DFT results

crystal & space group & theory & result \\
\hline
PtAu2Zn & Cmm2 & HISS & N(E) within ~0.4 eV of EF 0.226 states/eV per atom \\
AgCd2InS4 & I-42m & GW (G0W0 from HSE06) & theoretical smallest valence-to-conduction band gap at the same k-point 1.999 eV \\